Within ωB97M-V/SMD//B3LYP-D4 with no outer waters, the [Ni(C2H8N2)3]²⁺ complex in water (octahedral, triplet, ligand bound by 6 amine N; ligand, in any protonation state: ethylenediamine) is found to have a Wiberg bond order between nickel and the ligand's amine nitrogen of 0.19.